Within r2SCAN ΔSCF on r2SCAN+rVV10 geometries, a surface Sn atom (bonded to 5 O, and to F of the adsorbate; 1.5 Å below the adsorbate-free surface's top heavy atom) beside reacted MoF6 (split into F5Mo (on O and Sn) and F (on Sn)) on clean (110) face of SnO2 in the rutile structure (coverage 0.78 per nm²) (remark: its lab check passed, but had no case like this; other products may be lower) is found to have a ΔBE_initial(Sn 3d5/2) vs. substrate peak of 0.51 eV.